{"formula": "orthorhombic TiNbSi₂", "sg": "Pmmm", "case": "-3% uniaxial strain along [010]", "xc": "PBEsol", "D(E) averaged from about 0.2 eV below to about 0.2 eV above E_F [states/eV per atom]": 0.584, "mean Fermi speed [10⁵ m/s]": 4.609}
{"formula": "rhombohedral Zr₃TaC₄", "sg": "R3̄m", "xc": "PBEsol", "theoretical band gap E_g [eV]": 0.00}